DFT results

With r2SCAN ΔSCF, we obtain for an O atom (neighbours Zn at 1.85 Å (which has 3 O), Zn at 1.97 Å (5 O), In at 2.09 Å (5 O); 2.97 Å from the defect) at an O vacancy (charge +2; the missing O was bonded to 2 In, 1 Ga and 1 Zn; nearest metals Zn at 2.5 Å, In at 2.5 Å, Ga at 2.7 Å, In at 2.8 Å and Zn at 3.1 Å) in amorphous InGaZnO4 (remark: not checked against measurements; a learned potential made the glass; without the cell's charged background, about 0.2 eV higher per unit of positive charge) a ΔBE(O 1s) relative to the O mean in the defect-free film of -0.29 eV.